crystal & symmetry & case & method & result \\
\hline
NiSrTeO6 & P312 & - & DFT-PBEsol & ΔHf -1.57 eV atom⁻¹ \\
FePd2Ni & P4/mmm & biaxially strained by -1% in the (001) plane & DFT-HSE06 & density of states N(E) averaged over approximately EF ± 0.2 eV 0.443 states/eV per atom; spin polarization near EF -51.03 %; largest on-site spin moment 3.697 μ_B \\